| Formula | Space group | Functional | Magnetic moment per atom [μ_B/atom] |
|---|---|---|---|
| MnCoTe | #216 | rMS-RPBEl | 1.33 |